Simulation summary

| Compound | Symmetry | System | Functional | Remark | Reciprocal of the direction-averaged inverse hole effective mass [m_e] |
|---|---|---|---|---|---|
| Ba2KO6I | R-3 | uniaxial [11-20] strain of +1.6%, laterally clamped | vdW-DF-cx | doubtful | 2.485 |
| PoAsBr | P3m1 | - | LDA (VWN) | doubtful: the gap is so narrow that the bands may be inverted | 0.140 |